Compound & Space group & System & Method & Remark & Result \\
\hline
MgOs3B4 & Cmcm & electrons & r2SCAN + SOC & The undoped crystal's own electrons and holes change the coefficient by 10 μV/K or more up to 10²¹ per cm³ at 300 K, up to 10²¹ at 600 K and up to 10²¹ at 900 K, and the second set's often at heavier doping and lower temperature too. Those values, of which some even have their sign reversed, hang on the overlap, and on giving electrons and holes the same relaxation time. r2SCAN can close a real gap. HSE06 gives these bands no gap & thermopower S with 1e+19 carriers/cm³ at 300 K 2 uV/K; thermopower S with 1e+20 carriers/cm³ at 300 K 2 uV/K \\
cubic SrBa2SeO6 & Fm-3m & interstitial Ba (Ba_i) & DD-RSH-CAM & further charges may be stable & (2+/0) CTL above the VBM 3.41 eV; (2+/0) CTL below the CBM 2.84 eV \\
LiBC & P63/mmc & - & r2SCAN meta-GGA & - & hole Fröhlich parameter α_h 0.465; hole polaron binding energy 37 meV; hole effective mass including the polaron correction 0.72 m_0 \\
monoclinic TaMg2N3 & C2/m & W replacing Ta (W_Ta), under the most favorable growth conditions for the defect & r2SCAN with HSE06 band edges & further charges may be stable & formation energy at the VBM for charge state +1 -0.74 eV; formation energy at the VBM for charge state 0 1.14 eV \\
monoclinic TaCaSr2O6 & C2/m & - & r2SCAN meta-GGA & - & spin wave stiffness D 676 meV Å²; micromagnetic exchange stiffness 1.9 pJ/m \\
Zr4Fe5Al & P4/mmm & - & r2SCAN meta-GGA & - & Curie transition temperature 621 K; T_MFA 794 K; paramagnetic Curie–Weiss temperature 561 K; magnon bandwidth 432 meV \\
CoIrAsO6 & P-31c & - & r2SCAN+U & - & zz component of the Ir electric-field-gradient tensor in its principal axis system 3.50 ×10²¹ V/m²; η_Q(Ir) 0.00 \\
YbIrIn5 & P4/mmm & 193Ir Mössbauer spectrum & r2SCAN meta-GGA & - & iridium quadrupole splitting Δ 0.29 mm/s; zz component of the Ir electric-field-gradient tensor in its principal axis system 1.85 ×10²¹ V/m²; η_Q(Ir) 0.00 \\
pyrochlore Ir2Ca2O7 & - & - & r2SCAN meta-GGA & - & 400–700 nm absorption cross section per volume of a sphere in water in the small-particle limit 14 μm²/μm³; 700–1350 nm absorption cross section per volume of a sphere in water in the small-particle limit 31 μm²/μm³ \\
trigonal Bi2SrO6 & P-31m & interstitial O (O_i), equilibrated with the crystal's decomposition phases & r2SCAN with HSE06 band edges & - & formation energy at the VBM for charge state +3 -2.47 eV; formation energy at the VBM for charge state +2 -1.56 eV; formation energy at the VBM for charge state +1 -0.60 eV \\
Rh2PtIn & I4/mmm & - & r2SCAN meta-GGA & - & zz component of the Pt electric-field-gradient tensor in its principal axis system -1.52 ×10²¹ V/m²; η_Q(Pt) 0.00 \\
monoclinic PtMg11Y & C2/m & - & r2SCAN meta-GGA & - & zz component of the Pt electric-field-gradient tensor in its principal axis system -3.68 ×10²¹ V/m²; η_Q(Pt) 0.12 \\
CeCrSbO6 & P-31c & - & r2SCAN + SOC & - & m_orb(Ce) for M ∥ [1 0 −0.05] -0.017 μ_B; m_orb(Cr) for M ∥ [1 0 −0.05] -0.030 μ_B; m_orb(Ce) for M ∥ [120] -0.026 μ_B; m_orb(Cr) for M ∥ [120] -0.030 μ_B \\
orthorhombic Cr4Mo3V & Pmmm & - & r2SCAN meta-GGA & - & paramagnetic Curie–Weiss temperature -509 K; magnon bandwidth 1110 meV \\
monoclinic V2PuHgO8 & C2/m & - & r2SCAN+U & - & zz component of the Hg electric-field-gradient tensor in its principal axis system -53.9 ×10²¹ V/m²; η_Q(Hg) 0.25; absolute value of eQV_zz/h at the mercury nucleus 505 MHz; highest NQR transition frequency for Hg 255 MHz \\
monoclinic FeV4 & C2/m & - & r2SCAN meta-GGA & - & avg. spin mag. moment per Fe (own + induced) 1.56 μ_B \\